{"formula": "wurtzite ZnO", "sg": "P63mc", "case": "(11-20) surface, 9.9 Å film", "xc": "PBEsol", "remark": "doubtful: it includes the strain energy of another functional's geometry", "surface energy [J/m^2]": 1.0}
{"formula": "TlGaPAs", "sg": "R3m", "case": "(11-20) surface, 6.2 Å film", "xc": "PBE+D3(BJ)", "calculated electronic band gap [eV]": 0.5}
{"formula": "Nb2 W3 (110) surface", "sg": "C2/m", "case": "8.5 Å film", "xc": "PBEsol", "surface energy [J/m^2]": 3.4}
{"formula": "Cu2 Th1 (10-11) surface", "sg": "P6/mmm", "case": "10.1 Å film", "xc": "optB86b-vdW", "remark": "doubtful: it includes the strain energy of another functional's geometry", "surface energy [J/m^2]": 1.4}
{"formula": "PtNi3GeSi", "sg": "P3m1", "xc": "PBE", "density of states N(E) averaged over approximately EF ± 0.4 eV [states/eV per atom]": 0.470}
{"formula": "Fe1 Pd3", "sg": "Pmmm", "xc": "MEAM (force field)", "Hill shear modulus [GPa]": 45.57, "VRH-averaged elastic modulus E [GPa]": 125.6}
{"formula": "Au1 Ca2 N1", "sg": "P21/m", "case": "neutral O at an interstitial site, 32-atom cell, from the pure elements", "xc": "PBE", "remark": "doubtful: it includes the strain energy of another functional's geometry", "defect formation enthalpy ΔHf [eV]": -2.6}
{"formula": "ordered Si0.5Ge0.5O2", "sg": "P63mc", "xc": "LDA", "remark": "doubtful: the cell and its end members may not have kept one structure", "ΔE_mix vs. P63/mmc SiO2 and P63/mmc GeO2 [meV atom⁻¹]": 3.466}
{"formula": "ordered HfS1.5Se0.5", "sg": "Cm", "case": "2D form, 1 layer", "xc": "rVV10", "valence band maximum below the vacuum level [eV]": 6.0}
{"formula": "Ni2GeSi", "sg": "Pmc21", "case": "(010) surface, 5.7 Å film", "xc": "PBE", "surface energy [J/m^2]": 1.9}
{"formula": "La1 Si2 Zn3", "sg": "P6/mmm", "xc": "r2SCAN", "density of states N(E) averaged over approximately EF ± 0.4 eV [states/eV per atom]": 0.435}
{"formula": "Hf1 O4 Sn1", "sg": "Pmmm", "xc": "PBEsol", "volume [Å³ per atom]": 12}
{"formula": "Co1 Ni1 Si2 (010) surface", "sg": "Pmn21", "case": "10.4 Å film", "xc": "PET-OMat-S (machine-learned potential)", "surface energy [J/m^2]": 2.4}
{"formula": "B1 Co1 Fe1 (110) surface", "sg": "Fmmm", "case": "5.3 Å film", "xc": "PET-OMat-S (machine-learned potential)", "surface energy [J/m^2]": 2.7}
{"formula": "O3 S2 Sc4 Se1", "sg": "C2", "xc": "r2SCAN", "Γ-point frequency of the computational cell's topmost phonon branch [1/cm]": 451.0}
{"formula": "Hg2 Na1", "case": "(10-10)-oriented slab, about 14 Å thick, with Ag for the outermost Hg", "xc": "PBE", "remark": "doubtful", "density of states N(E) averaged over approximately EF ± 0.2 eV [states/eV per atom]": 0.388}